Calculated properties

Calculations on In2GaAlSe6 (space group R3) (-1.5% uniaxial strain along [11-20], other dimensions held) with PBE yield a mean nearest-neighbour distance of 2.590 Å, a shortest In nearest-neighbour distance of 2.680 Å and a d_max from In to its first coordination shell of 2.927 Å.